| Formula | Method | Remark | S_Ru–V_Ru pair migration barrier along [1-100] [eV] | Activation energy for migration of the S interstitial or interstitialcy along [1-100] [eV] | Activation energy for migration of the S interstitial or interstitialcy along [22-4-3] [eV] |
|---|---|---|---|---|---|
| S transport along the (11-24)/[1-100] symmetric tilt grain boundary in hexagonal close-packed Ru | r²SCAN | this method missed its lab check | 2.20 | 2.05 | 1.96 |